Simulation summary

MoPtSe3Te (Cm) | r2SCAN+D3(BJ) | average Mo-site bond length (8 nearest neighbors): 2.712 Å